Computed values

adsorbate-free Ir(111), surface Ir atom (bonded to 9 Ir, and to F of the adsorbate; level with the adsorbate-free surface's top heavy atom; one of 2 alike) beside the adsorbed product of the step WF5* → WF4* + F* (earlier: WF6 dissociates at its bond to F), coverage 0.98 per nm² | r²SCAN ΔSCF on r²SCAN+rVV10 geometries (remark: its lab check passed, but had no case like this; the product may have lower forms) | core-level Ir 4f7/2 binding energy (from the Fermi level, calibrated to one measured line): 60.92 eV | core-level Ir 4f7/2 binding-energy shift (relative to the substrate's own line): 0.11 eV | initial-state part of the Ir 4f7/2 shift (relative to the substrate's own line): 0.11 eV | final-state (screening) part of the Ir 4f7/2 shift (relative to the substrate's own line): 0.00 eV